crystal & case & functional & remark & result \\
\hline
H-terminated Si(110) (except at the reaction site) & reaction SiF4(g) → SiF3* + F* (dissociative adsorption) at two bonded surface atoms (bare Si and bare Si), computational cell spanning 1.25 nm^2 & RPBE//r2SCAN+rVV10 & not checked against measurements & adsorption energy before reaction (negative if bound) 0.15 eV; reaction energy (from the separated reactants to the product) -1.25 eV \\
NH2-terminated α-cristobalite SiO2(101) (4.9 groups per nm²) & reaction N-H* + InMe3 → N-InMe2* + CH4 (first ligand exchange), computational cell spanning 1.63 nm^2 & HSE06-D3(BJ)//r2SCAN+rVV10 with a CCSD(T) cluster correction & not checked against measurements; the surface is metastable, as it has a lower form & adsorption energy before reaction (negative if bound) -1.21 eV; reaction energy (from the separated reactants to the separated products) -1.23 eV; reaction energy (from the separated reactants to the adsorbed products, before desorption) -1.44 eV; desorption energy of the gaseous product 0.22 eV \\
Si0.5Ge0.5(100)-(2×1), with one H on each dimer atom & reaction Si-H* + SiH2Cl2 → Si-SiH2Cl* + HCl (ligand exchange on a hydrogen-ended surface), 1.22 nm² cell & r2SCAN+rVV10 & not checked against measurements; one random arrangement of the alloy & adsorption energy before reaction (negative if bound) -0.29 eV; reaction energy (from the separated reactants to the separated products) 0.65 eV; reaction energy (from the separated reactants to the adsorbed products, before desorption) 0.45 eV; desorption energy of the gaseous product 0.21 eV \\
otherwise hydrogen-terminated Ge(110) surface & reaction BH3(g) → BH2* + H* (dissociative adsorption) at two bonded surface atoms (bare Ge and bare Ge), 1.36 nm² simulation cell & HSE06-D3(BJ)//r2SCAN+rVV10 with a ωB97M-V cluster correction & not checked against measurements & adsorption energy before reaction (negative if bound) -1.01 eV; reaction energy (from the separated reactants to the product) -1.38 eV \\
β-Si3N4(0001) with 6.0 NH2 and 6.0 NH per nm² & etch step (*N)2(*NH)Si(OH) + HCOOH(g) → (*N)(*NH)Si(OCHO)(OH) + *NH (HCOOH breaking the Si-N back bond (to *N)), 1.50 nm² cell & r2SCAN+rVV10 & not checked against measurements & adsorption energy before reaction (negative if bound) -0.75 eV; reaction energy (from the separated reactants to the product) 1.01 eV; reaction energy (from the separated reactants to the product, at the best site found) 0.20 eV \\